Calculated properties

When fluorine interstitial in a-InGaZnO4 (charge -1, as a fluoride ion, with F bonded to Ga at 1.88 Å, In at 2.49 Å, In at 2.56 Å) is calculated with r2SCAN (remark: a learned potential made the glass), the harmonic frequency of the defect's highest localized mode with the host clamped is 485 1/cm and the net Bader charge of that fluorine atom is -0.81 e.
When the reaction SiH2Br* → SiHBr* + H* on Si-terminated TaSi2(10-12) is calculated with harmonic transition-state theory on rev-vdW-DF2 (remark: this method missed its lab check on barriers; the surface itself rearranges; further bonds break past the saddle), the lg(k_rev/s⁻¹) at 300 °C, site-normalised, unit coverages is 9.8.
When a C atom (bonded to 3 H and C) of intact adsorbed EtSH on clean Si(100)-p(2×2) with buckled dimers (coverage 0.85 per nm²) is calculated with r2SCAN+rVV10 (remark: at best metastable, as a reacted form is lower), the C-H bond distance is 1.09 Å, the C–C bond length is 1.51 Å and the z coordinate relative to the highest non-hydrogen atom of the slab without adsorbate is 2.8 Å.
When gaseous Ta(NtBu)(NEt2)2 (name: (tert-butylimido)bis(diethylamido)tantalum) is calculated with binary-encounter-Bethe (BEB) theory on Hartree-Fock orbitals with an ωB97M-V threshold (remark: not checked against measurements; Hartree-Fock's electronic state may differ from DFT's), the total electron-impact ionization cross section Q_ion(8 eV) is 0.399 Å², the total electron-impact ionization cross section Q_ion(10 eV) is 1.11 Å², the total electron-impact ionization cross section Q_ion(12 eV) is 2.50 Å², the total electron-impact ionization cross section Q_ion(15 eV) is 5.99 Å², the total electron-impact ionization cross section Q_ion(20 eV) is 15.1 Å² and the total electron-impact ionization cross section Q_ion(30 eV) is 28.8 Å².
When the dissociation of gaseous Ru(CO)2(N2) into Ru(CO)(N2) and CO is calculated with PBE0-D3(BJ)//ωB97X-D3(BJ) (remark: not checked against measurements), the bond cleavage energy at 0 K is 1.80 eV.
We ran B2GP-PLYP-D3(BJ)//ωB97X-D3(BJ) on gaseous Al(C5Me5)Me (name: methyl(pentamethylcyclopentadienyl)aluminium) (remark: not checked against measurements) and found that its vertical ionization energy is 5.49 eV, its adiabatic ionisation potential (AIP) is 4.55 eV, its VEA is 0.28 eV, its adiabatic electron affinity (rearranged anion) is 0.86 eV and its vertical detachment energy of the rearranged anion is 1.82 eV.
When the (001) facet of θ-CuAl2, Al-terminated, with adsorbed NH2 (1.46 nm² cell) is calculated with optB88-vdW//rev-vdW-DF2 (remark: not checked against measurements; the surface itself rearranges; at best metastable in rev-vdW-DF2; lies above a mixture of thinner and denser layers in rev-vdW-DF2; may be far too high, as forms that rebuild the surface were set aside), the E_form per adsorbate (mean, 12.3 nm⁻², reference states NH3(g), H2(g)) is -0.84 eV and the E_form per adsorbate (mean, 13.7 nm⁻², reference states NH3(g), H2(g)) is -0.72 eV.
We ran transition-state theory on optB88-vdW//r2SCAN+rVV10 on the reaction MoCl5 → MoCl4* + Cl* at a full inhibitor layer of 1,2-ethanedithiol (bound by ethanedithiol → C2H4* + 2 S* + H2; 2.0 per nm²) on clean W(110) surface (1.48 nm² cell, gas at 10 Pa) (remark: not checked against measurements; from a constrained structure, not a true saddle; the inhibitors move aside, over an unknown barrier; with estimated vibrations) and found that its log10 of the back-reaction rate constant in s⁻¹ at 400 °C is 6.6 and its log10 γ (γ = reaction probability per collision) at 400 °C is -0.5.
We ran transition-state theory on optB88-vdW//r2SCAN+rVV10 on the reaction [C5H8O2]H* + RuO4 → [C5H8O2]ORuO2(OH)* at a full inhibitor layer of pivalic acid (bound by tBuCOOH + NH2* → C5H9O2* + NH3; 3.4 per nm²) on amorphous Si3N4 surface with 4.3 NH2 nm⁻² and 4.3 NH nm⁻² (1.16 nm² cell, gas at 10 Pa) (remark: not checked against measurements; an unconfirmed saddle; its edge-sharing tetrahedra may be unusually reactive; its electronic state is in doubt; one patch of a glass that a learned potential made; the slab has a lower form; with estimated vibrations) and found that its log10 of the net rate per site in s⁻¹ at 150 °C, ignoring competing reactions is -9.5, its log10 of the net rate per site in s⁻¹ at 250 °C, ignoring competing reactions is -7.5 and its log10 of the net rate per site in s⁻¹ at 350 °C, ignoring competing reactions is -6.2.
We ran r2SCAN+rVV10 on the band of the rock of CH2 bonded to C and N (mixed with the rock of CH3 bonded to C; the lower in wavenumber of 2 such; 3 modes per cell) at the reacting site after the step O-H* + Hf(NEtMe)4 → O-Hf(NEtMe)3* + HNEtMe on OH-terminated amorphous SiO2 (4.1 OH nm⁻²) (1.5 nm² cell) (remark: such values missed their lab check in r2SCAN+rVV10; one small patch, and a learned potential made the glass; the product may have lower forms) and found that its intensity-weighted ⟨ν̃_harm⟩ is 798 1/cm and its ω_harm (D in place of H) is 591 1/cm.
We ran r2SCAN+rVV10 on HF adsorbed at the bare (110) facet of GaSb (coverage 0.63 per nm², intact) and found that its closest bonding distance of adsorbate F to surface Ga is 2.44 Å and its maximum change in F–H bond length upon adsorption is 0.029 Å.
When a C atom (bonded to 3 H and N; one of 2 alike) of intact adsorbed 1,3-dimethylimidazol-2-ylidene on clean Ru(0001) surface (coverage 0.99 per nm²) is calculated with r2SCAN+rVV10, the min. C-H bond distance is 1.09 Å, the longest C-H bond distance is 1.10 Å, the C-N bond distance is 1.46 Å and the z coordinate relative to the highest non-hydrogen atom of the slab without adsorbate is 2.9 Å.
We ran harmonic transition-state theory on RPBE//rev-vdW-DF2 on the CH2CH* fragmentation step giving CH2* + CH* on an Ir(111) slab and found that its log10 of the forward rate constant in s⁻¹ at 200 °C is 1.5, its log10 of the forward rate constant in s⁻¹ at 300 °C is 3.6, its log10 of the forward rate constant in s⁻¹ at 400 °C is 5.1 and its lg(k_rev/s⁻¹) at 300 °C, site-normalised, unit coverages is 1.1.
When cleavage of oxygen from surface-bound MoO2Br, with MoOBr and O both staying adsorbed, on tetragonal MoSi2(112) terminated by silicon is calculated with harmonic transition-state theory on RPBE//rev-vdW-DF2, the lg(k_rev/s⁻¹) at 300 °C, site-normalised, unit coverages is 3.0.
When AlHI* → AlI* + H* on Al/Ni-terminated NiAl(110) is calculated with r2SCAN+rVV10//rev-vdW-DF2 (remark: the same calculation in rev-vdW-DF2 missed its lab check), the forward barrier E_a,fwd, referenced to the adsorbed reactant is 0.06 eV.
When the Ir vacancy on Ir/Si-terminated MnP-type IrSi(010) (ideal cut) is calculated with PBEsol (remark: the same calculation in r2SCAN missed its lab check on pure metals' adatoms; the perfect crystal would probably distort at 0 K; a lower path may exist; this ideal face wouldn't be stable in equilibrium; the crystal distorts easily, so it may depend on the cell; may not be converged with the cell's size), the effective diffusion barrier along [100], formation energy plus migration barrier, stoichiometric crystal at 300 °C is 1.92 eV and the activation energy for diffusion perpendicular to [100] (formation + migration), stoichiometric crystal at 300 °C is 3.29 eV.
We ran r2SCAN on an O–F defect pair (O_{i}–F_{C}) in 4H-silicon carbide (space group P63mc, no. 186) (4H polytype, charge +1, on the C site with 4 Si at 1.89 Å, atom: Si with 1 F at 1.74 Å and 3 C at 1.83 to 1.86 Å, 1.7 Å from the defect) and found that its ground-state q_Bader(Si) is 2.79 e and its change in Si Bader charge relative to the perfect crystal is 0.06 e.
When the reaction Al (second layer) + Ge (top layer) → Al (top layer) + Ge (second layer) (direct exchange between the top two layers; the two bonded atoms swap places directly, with no adatom or vacancy to help) on clean Ge(001)-2×1 (2.56 nm² cell) is calculated with r2SCAN+rVV10 (remark: not checked against measurements), the reaction energy (ΔE_rxn) is -0.38 eV.
We ran ωB97M-V//ωB97X-D3(BJ) on gaseous NHF (name: fluorohydridonitrogen) (remark: not checked against measurements; a ground state's spin is unsure) and found that its adiabatic ionisation potential (AIP) is 11.64 eV.
We ran CCSD(T)//ωB97X-D3(BJ) on gaseous SiF3(NMe2) (name: (dimethylamino)trifluorosilane) (remark: not checked against measurements) and found that its vertical ionization energy is 9.67 eV and its adiabatic ionisation potential (AIP) is 9.02 eV.
We ran r2SCAN on r2SCAN+rVV10 geometries on a freestanding (001)-oriented monoclinic HfO2 (P21/c) thin film with a thickness of 6 cation layers (2×1 cell, bare, doped with 2 N for O and 1 O vacancy per 53 Å² cell, dopants in the outermost cation layer) (remark: the same calculation in r2SCAN+rVV10 missed its lab check) and found that its segregation energy E_seg relative to the slab center (negative = favorable) is -0.668 eV per N.
When the gas-phase dissociative ionization e⁻ + Si(O)MeCl → Si(O)Me + Cl⁺ + 2 e⁻ is calculated with PBE0-D3(BJ)//ωB97X-D3(BJ) (remark: not checked against measurements), the thermodynamic energy threshold E_thr at 0 K is 17.48 eV.
We ran PBE0-D3(BJ) on the gas-phase reaction Sn(iPr)(NMe2)3 → SnH(NMe2)3 + propene (remark: not checked against measurements) and found that its enthalpy of activation at 298 K (one step) is 291.1 kJ mol⁻¹ and its one-step activation entropy at 298 K and 1 bar is -7 J/(mol K).
We ran HSE06 on r2SCAN geometries on a Ga atom (neighbours O at 1.78, 1.89 and 1.92 Å; nearest metal Ga at 2.97 Å; 1.65 Å from the defect) with the most spin in its sphere at an O vacancy (charge +1; the missing O was bonded to 4 Ga; nearest metals Ga at 1.7 Å, Ga at 2.1 Å, Ga at 2.2 Å, Ga at 2.3 Å and Ga at 3.3 Å) in amorphous Ga2O3 (a-Ga2O3) (remark: not checked against measurements; a learned potential made the glass; this method's Ga and In couplings were 30 to 70% too small in two measured radicals; the isotropic part lacks core polarization; this form is never the stable one in HSE06) and found that its a_iso for ⁶⁹Ga is 2768 MHz, its smallest-magnitude principal value of the ⁶⁹Ga hyperfine tensor is 2689 MHz, its ⁶⁹Ga hyperfine principal value (intermediate in magnitude) is 2690 MHz and its principal ⁶⁹Ga hyperfine coupling constant of largest magnitude is 2925 MHz.